Computed values

C adatom on Ta(100) by r2SCAN+rVV10 -> closest Ta separation at the diffusion saddle point (lowest-barrier hop) 2.02 Å, adatom z coordinate at the saddle point of the easiest hop, with the clean surface's topmost atom at z = 0 0.41 Å, net atomic charge from Bader analysis at the saddle of the easiest hop -1.60 e, adatom spin moment magnitude (Hirshfeld) at the lowest-barrier hopping saddle point 0.00 μB